Computed values

| formula | system | functional | remark | result |
|---|---|---|---|---|
| MoF on the (110) surface of molybdenum precovered with 6.2 iodine atoms per nm² | 1.12 nm² surface supercell | RPBE//rev-vdW-DF2 | the same calculation in rev-vdW-DF2 missed its lab check on clean surfaces | formation energy, ΔE_form, using solid Mo, HF gas and H2 gas as references 0.50 eV; E_ads − E_ads(clean surface), positive if weaker 0.84 eV |
| O2 interstitial in melt-quenched amorphous InGaZnO4 (quench rate: 270 K/ps) | at the edge of a void, where it stays an S = 1 O2 molecule at net charge 0, neither O attached to a metal, electron chemical potential at the CBM, O2 gas reservoir | r2SCAN meta-GGA | a learned potential made the glass; not checked against measurements, and a related check on crystals missed; without dispersion; one site in one model; includes a lasting rearrangement of the glass | formation energy in charge state -1 0.08 eV; formation energy in charge state -2 -0.17 eV |
| adsorbed CF3C(O)CC(CF3)O on Ir(111) | - | optB88-vdW//rev-vdW-DF2 | the same calculation in rev-vdW-DF2 missed its lab check | formation energy referenced to gas-phase H2O, CH4, HF and H2 8.68 eV |
| adsorbed CH2C(O)CHC(CH)O on Co(0001) | - | rev-vdW-DF2 | this method missed its lab check | formation energy referenced to gas-phase CH4, H2O and H2 5.62 eV |
| CH adsorbed on Al/Rh-terminated RhAl(110) | - | RPBE//rev-vdW-DF2 | the same calculation in rev-vdW-DF2 missed its lab check | ΔE_form (ref. CH4(g) and H2(g)) 2.19 eV |
| SiH3SiH2 on the (0001) surface of ruthenium precovered with 5.9 oxygen atoms per nm² | 1.02 nm² surface supercell | RPBE//rev-vdW-DF2 | the same calculation in rev-vdW-DF2 missed its lab check on clean surfaces; an adsorbate has partly split | ΔE_form (ref. SiH4(g) and H2(g)) -2.22 eV |
| adsorbed SiI3 on Cu(111) | - | optB88-vdW//rev-vdW-DF2 | the same calculation in rev-vdW-DF2 missed its lab check; some starts fell apart, so it may be short-lived | formation energy referenced to gas-phase HI, SiH4 and H2 -3.78 eV |
| N_O defect in a-In-Ga-Zn-O with a cation ratio of In:Ga:Zn = 10:1:1 | n-type limit (EF at the CBM), ½N2 and ½O2 reservoirs, O site with pre-defect bonds to In of 2.15, 2.15, 2.21 and 2.21 Å | r2SCAN meta-GGA | a learned potential made the glass; not checked against measurements, and a related check on crystals missed; one site in one model | formation energy in charge state +1 5.85 eV; formation energy in charge state -1 4.17 eV |